DFT results

Cd6SeTe5 (space group R3) by r2SCAN meta-GGA → hole mass (harmonic mean over directions) 0.252 m_e
CoAg3C6As6 (space group P-31m) by DD-RSH-CAM → theoretical band gap 1.8 eV
LaRu (space group Pm-3m) by HSEsol+SOC → theoretical band gap 0.0 eV
CdAu2Al (space group Cm) by DFT (PBEsol) (remark: without LO-TO splitting) → highest zone-center phonon frequency 233 cm-1
Ti4GaPb (space group P-6m2) by r2SCAN meta-GGA → density 7.397 g/cm³, mean distance to the nearest neighbour 2.693 Å, lattice constant a 4.661 Å, lattice constant c 5.589 Å, mean distance from the Pb site to its 11 nearest neighbours 2.908 Å
Sr2AgAs (space group R-3m) by TM → mean electron effective mass 0.23 m_e
K3BiF6 (space group R3) by r2SCAN+D3(BJ) (remark: doubtful: it includes the strain energy of another functional's geometry) → formation energy -2.9 eV/atom
Ag4CaAs2 (space group R-3m) by r2SCAN meta-GGA → density 7.415 g/cm³, mean distance to the nearest neighbour 2.745 Å, lattice constant a 4.543 Å, lattice constant c 23.35 Å, mean distance from the As site to its 10 nearest neighbours 2.947 Å
Al (space group Fm-3m), -3.6% uniaxial strain along [111] by WC → resistivity times mean free path, ρλ (in the basal plane) 4.883 10⁻¹⁶ Ω m², resistivity times mean free path, ρλ (along c) 5.336 10⁻¹⁶ Ω m²
TeS (space group P1), (001) biaxial strain, ε = -3% by DFT (PBEsol) → lattice constant a 3.944 Å, lattice constant b 4.051 Å, lattice constant c 10.70 Å, density 5.282 g/cm³, mean distance to the nearest neighbour 2.399 Å, shortest distance from Te to its first shell of neighbours 2.529 Å
Ge3As4 (space group P-43m) by DFT (PBEsol) → formation energy 0.0 eV/atom
Ge4SSeTe2 (space group R3m), at 3 GPa by DFT (PBEsol) → lowest optical phonon at the zone centre (negative if imaginary) 23.57 cm⁻¹
ordered PtS0.6SeTe0.4 (space group P3m1), under 6 GPa pressure by rVV10 → lowest optical phonon at the zone centre (negative if imaginary) 29.39 cm⁻¹
Ti4CrC4 (space group I4/m) by HSE06 hybrid DFT → theoretical band gap 0.0 eV
ordered In0.4Ga0.6P0.8Sb0.2 (space group R3m), (0001) biaxial strain, ε = -0.8% by PET-MAD-S 1.6 (machine-learned potential) → volume 24 Å³/atom
CuAl (space group Pm-3m) by HSE06 hybrid DFT (remark: without LO-TO splitting) → highest zone-center phonon frequency 242 cm-1